DFT results

Q: What does rev-vdW-DF2 give for CHCC adsorbed on Ir(211)?
A: The shortest interfacial C–Ir bond, adsorbate C to surface Ir is 2.02 Å, the max. C-C bond length (adsorbate) is 1.39 Å and the C–H bond length in the adsorbate is 1.09 Å.